Calculated properties

| formula | space group | system | method | remark | E_vac − E_CBM [eV] |
|---|---|---|---|---|---|
| TlO3Cl | R3m | (11-20) surface, 6.0 Å film | HSEsol | - | 2.0 |
| hafnium telluride (HfTe) | - | slab cut parallel to the (112̄0) plane, thickness ≈ 7 Å, Se substituted for the outermost Te | HSE06 | doubtful: this k-mesh is coarse for a metal | 3.3 |
| cadmium cobalt fluoride (CdCo₂F₆) | P3̄1m | (101̄0) facet, film thickness 9.0 Å | PBEsol | - | 5.0 |
| magnesium cadmium sulfide (MgCd₂S₃) | - | slab cut parallel to the (101̄0) plane, ≈10-Å-thick layer, film plane {211} in the underlying cubic frame, outermost Cd exchanged for Hg | r²SCAN | - | 4.9 |
| NdAlH6 | R-3m | (11-20) surface, 15.7 Å film | PBEsol | doubtful | 4.5 |
| In2Al2BAs5 | R3m | (11-20) surface, 4.0 Å film | r²SCAN | - | 3.7 |
| potassium barium cadmium telluride (K₂BaCd₂Te₄) | C2/m | (010) facet, film thickness 9.2 Å | PBEsol | - | 3.0 |
| WMoSSe₃ | P2₁/m | two-dimensional (2D) nanosheet, thickness of 2 layers | HISS | - | 3.6 |
| PdTeI₂ | P2₁/m | two-dimensional (2D) nanosheet, 1 monolayer | HSE06+D3(BJ) | - | 5.4 |
| Zn₂OSe | I4̄2d | (110) facet, film thickness 3.6 Å | r²SCAN | - | 3.4 |
| rubidium calcium tin selenide (Rb₂CaSn₂Se₄) | C2/m | (010) facet, film thickness 6.2 Å | BEEF-vdW | doubtful: the cell's symmetry or starting geometry may have kept it from a lower structure | 3.3 |
| Bi₃PS₃ | P2₁/m | (010) facet, film thickness 4.1 Å | PBEsol+D3(BJ) | - | 4.2 |